r²SCAN with semicore states gives an O atom (bonded to 2 In, 1 Ga and 1 Zn at 1.92 to 2.16 Å) in a-InGaZnO4 at a low density of 4.75 g/cm³ (no defects, quench #5) (remark: such values missed their lab check; a learned potential made the glass) an electric quadrupole coupling constant C_Q of the O-17 nucleus of -1.76 MHz.